| compound | space group | case | theory | net spin magnetisation per cell [μ_B] | highest spin magnetic moment among all atomic sites [μ_B] |
|---|---|---|---|---|---|
| calcium metavanadate | #12 | Cr on the vanadium site, 16.7% Cr substitution | WC | 1 | 0.882 |